Calculated properties

Task: estimate the HSE06 result for LaAg2MnCl8 (P-1).
Answer: computed energy gap 1.51 eV

Task: estimate the r2SCAN result for IrK<sub>2</sub>Br<sub>2</sub>F<sub>4</sub> (C2/m, No. 12).
Answer: magnetization M 0.11 μB per atom

Task: estimate the r2SCAN+rVV10 result for Bi<sub>2</sub>Sc<sub>2</sub>BaS (P4/mmm, No. 123).
Answer: incompressibility 50 GPa

Q: What does r2SCAN+rVV10 give for C7H7ClN4O (P-1)?
A: The ΔE<sub>f</sub> is -0.04 eV per atom.

Q: What does r2SCAN+rVV10 give for FrZnBi (P-6m2)?
A: The real part ε<sub>1</sub> of the complex permittivity for 633 nm light is 13 and the dielectric loss factor ε″ at 633 nm wavelength is 10.

Task: estimate the HSE06 result for LaOTeS<sub>2</sub> (P4/nmm, No. 129).
Answer: computed energy gap including spin-orbit interaction 0.00 eV

Task: estimate the r2SCAN+U result for Fe<sub>2</sub>VO<sub>7</sub>P (Cm, No. 8).
Answer: effective electron mass in the b direction 3.8 m0, electron effective mass at 4° from the a axis 7.8 m0 and electron effective mass along a direction 4° from the reciprocal axis c* 40 m0

Task: estimate the r2SCAN result for TiVIr6 (P4/mmm).
Answer: stiffness coefficient c<sub>11</sub> 653 GPa, stiffness coefficient c<sub>12</sub> 114 GPa, stiffness coefficient c<sub>13</sub> 236 GPa, stiffness coefficient c<sub>33</sub> 534 GPa, stiffness coefficient c<sub>44</sub> 273 GPa and stiffness coefficient c<sub>66</sub> 150 GPa

Task: estimate the r2SCAN result for Cd<sub>2</sub>SrGe<sub>2</sub> (I4/mmm, No. 139).
Answer: per-atom electron population of the occupied Cd(4d) states 10, DOS-weighted average of E − E<sub>F</sub> over occupied Cd 4d states -9.65 eV, per-atom electron population of the occupied Ge(4s) states 1.7, DOS-weighted average of E − E<sub>F</sub> over occupied Ge 4s states -8.90 eV, per-atom electron population of the occupied Ge(4p) states 3.8 and DOS-weighted average of E − E<sub>F</sub> over occupied Ge 4p states -3.02 eV

Task: estimate the r2SCAN result for AuAg<sub>3</sub> (Pmmm, No. 47).
Answer: ⟨ε<sub>2</sub>^inter⟩ (800–2500 nm) 17

Task: estimate the HSE06 result for TlCuBr5 (C2/c).
Answer: computed smallest direct gap 1.69 eV and computed energy gap including spin-orbit interaction 1.39 eV

Task: estimate the HSE06 result for MnZn<sub>3</sub>S<sub>4</sub> (P-43m, No. 215).
Answer: computed smallest direct gap 3.19 eV

Task: estimate the r2SCAN result for Al<sub>19</sub>Co<sub>6</sub> (C2/m, No. 12).
Answer: average atomic basin volume of cobalt from Bader analysis 31.0 Å³ and average atomic basin volume of aluminum from Bader analysis 8.8 Å³

Task: estimate the r2SCAN result for La2Hf2O5S2 (I4/mmm).
Answer: energy offset between the first and second valence bands 0.00 eV

Q: What does r2SCAN give for AuLi<sub>2</sub>Sb (F-43m, No. 216)?
A: The incompressibility is 61 GPa.

Task: estimate the r2SCAN result for HfCrGe (Pnma).
Answer: ΔE<sub>f</sub> -0.51 eV per atom

Task: estimate the r2SCAN result for Na5IrO6 (C2/m).
Answer: magnetization M 0.17 μB per atom

Task: estimate the r2SCAN shifted to the HSE06 gap result for Sc<sub>2</sub>Pr<sub>2</sub>BaO<sub>7</sub> (P4<sub>2</sub>/mnm, No. 136).
Answer: long-wavelength refractive index 2.02, high-frequency dielectric constant 4.08, refractive index at 589 nm 2.06, long-wavelength Δn 0.013, Δn(589 nm) 0.014 and Abbe number V<sub>d</sub> 39

Task: estimate the r2SCAN result for In<sub>2</sub>Mg<sub>8</sub>Sb (C2/m, No. 12) (remark: metallic, and in good metals electrons carry most of the heat).
Answer: Pugh ratio (K/G) 2.33, longitudinal wave speed c<sub>L</sub> 4.39 km/s, transverse wave speed c<sub>T</sub> 2.29 km/s, v<sub>m</sub> 2.57 km/s, T<sub>Debye</sub> 270 K and κ<sub>L</sub>,min 0.62 W/(m·K)

Task: estimate the r2SCAN result for CuMg<sub>5</sub> (C2/m, No. 12).
Answer: V<sub>zz</sub>(Cu) 0.60 ×10²¹ V/m², EFG asymmetry (Cu) 0.56, Cu quadrupolar coupling constant C<sub>Q</sub> (absolute value) 3.17 MHz and highest-frequency Cu NQR line 1.67 MHz

Task: estimate the r2SCAN+rVV10 shifted to the HSE06 gap result for ZnTbCsSe<sub>3</sub> (Cmcm, No. 63).
Answer: long-wavelength refractive index 2.30, high-frequency dielectric constant 5.29, refractive index at 589 nm 2.43, long-wavelength Δn 0.118, Δn(589 nm) 0.151 and Abbe number V<sub>d</sub> 13

Task: estimate the r2SCAN result for Ga<sub>3</sub>ZnAg<sub>4</sub>La<sub>2</sub> (P-4m2, No. 115).
Answer: ΔE<sub>f</sub> -0.38 eV per atom

Q: What does r2SCAN+rVV10 give for NpNiKSe<sub>3</sub> (P2<sub>1</sub>/m, No. 11)?
A: The Ni 3d PDOS at E<sub>F</sub> (states/eV/Ni atom) is 0.45, the Np 6d PDOS at E<sub>F</sub> (states/eV/Np atom) is 0.062, the Np 5f PDOS at E<sub>F</sub> (states/eV/Np atom) is 0.69 and the Se 4p PDOS at E<sub>F</sub> (states/eV/Se atom) is 0.11.

Task: estimate the r2SCAN+rVV10 result for La<sub>4</sub>As<sub>2</sub>N<sub>2</sub>Se (C2/m, No. 12).
Answer: average atomic basin volume of lanthanum from Bader analysis 24.7 Å³, average atomic basin volume of arsenic from Bader analysis 37.6 Å³, average atomic basin volume of nitrogen from Bader analysis 16.5 Å³ and average atomic basin volume of selenium from Bader analysis 37.2 Å³